[r2SCAN+rVV10] orthorhombic AlInN2 in Pna21, (110) surface: specific surface energy = 2.10 J/m2
[r2SCAN] tetragonal Ru3Ta2Sr in P4/mmm: largest atom-resolved magnetic moment = 0.15 μB, spontaneous magnetization = 0.00 T, magnitude of the spin polarisation P at the Fermi energy = 0.00 %, lowest energy among non-FM spin configurations, referenced to FM = -8.6 meV per magnetic atom
[G0W0 with spin-orbit coupling] rhombohedral TiMgSi2Te6 in R3: theoretical energy band gap = 1.12 eV
[r2SCAN] tetragonal SnZnMo4B4 in I-42m: ρ = 8.09 g/cm³, E_coh = 5.57 eV/atom, DOS at EF = 0.335 per eV per atom
[r2SCAN] hexagonal Ag2Pt6CaNaB2 in P6/mmm: E_form = -0.55 eV/atom
[r2SCAN+U] MnFe2VSb(PO4)6 in R3: largest atom-resolved magnetic moment = 4.39 μB, spontaneous magnetization = 0.13 T, lowest energy among non-FM spin configurations, referenced to FM = -6 meV per magnetic atom
[HSE06] triclinic SrZrP2O8 in P-1: theoretical min. direct gap = 6.16 eV
[HSE06 with spin-orbit coupling where it matters, at 300 K] monoclinic HgCu2SiTe3Se in Cm: hole density-of-states effective mass (HSE06) = 0.34 m_e
[r2SCAN] ScVO3 in R-3: E_form = -3.21 eV/atom
[r2SCAN+rVV10] orthorhombic Cd2O2H2ClF in Pmc21, (010) surface, against: Si: semilocal IP = 7.39 eV, electron affinity (semilocal DFT) = 4.32 eV
[HSE06] cubic Mg12As3N5 in Ia-3d: theoretical min. direct gap = 1.02 eV, theoretical band-gap energy (incl. SOC) = 0.99 eV
[r2SCAN] rhombohedral Ag3TmCl6 in R-3: E_form = -1.43 eV/atom
[r2SCAN] triclinic Hf15CaO31 in P1, (1-31) surface: specific surface energy = 1.39 J/m2
[r2SCAN] monoclinic Mo2SiSe2S4 in P21/c: ρ = 3.90 g/cm³, energy relative to competing phases = 18 meV atom⁻¹, E_coh = 4.46 eV/atom
[r2SCAN] cubic Cd2Ni in Fd-3m: ρ = 9.27 g/cm³, E_coh = 2.23 eV/atom, DOS at EF = 0.616 per eV per atom
[harmonic phonons in HSE06 (as a correction to r2SCAN's)] CaMgW2O8 in C2/m: minimum Γ-point optical mode frequency with the HSE06 hybrid functional (imaginary modes negative) = 77 cm^-1, ω_max(Γ) (HSE06, no LO-TO splitting) = 1010 cm^-1, lowest phonon frequency at cell-doubling wavevectors (HSE06, negative if imaginary) = 47 cm^-1, largest imaginary phonon frequency (HSE06, given as negative, 0 if none) = 0 cm^-1, phonon ω_max (HSE06) = 1032 cm^-1, average phonon frequency (HSE06) = 386 cm^-1
[r2SCAN] orthorhombic Al9Mn3Y2 in Cmcm: largest atom-resolved magnetic moment = 3.02 μB, spontaneous magnetization = 0.38 T, magnitude of the spin polarisation P at the Fermi energy = 79 %, lowest energy among non-FM spin configurations, referenced to FM = 36 meV per magnetic atom
[optB86b-vdW] trigonal BSCl in P-3m1: net magnetization = 0.00 μB per atom
[r2SCAN] hexagonal Ir2Mo2B in P63/mmc: net magnetization = 0.00 μB per atom
[r2SCAN+U] monoclinic TaNiYCaO6 in Pc: largest atom-resolved magnetic moment = 1.71 μB, spontaneous magnetization = 0.00 T, lowest energy among non-FM spin configurations, referenced to FM = -6 meV per magnetic atom
[r2SCAN, Reuss's bound at 300 K] rhombohedral PuLuO4 in R-3m: Reuss bulk modulus KR at 300 K (r2SCAN) = 193.5 GPa
[r2SCAN] NbRh3 in P63/mmc, (10-11) surface: E_vac − EF = 4.73 eV
[r2SCAN+U+rVV10] Cu(HSO4)2 in P21/c: theoretical min. direct gap = 2.31 eV
[r2SCAN] tetragonal Al2CdGeAs4 in I-42m: V/N = 23.9 Å3/atom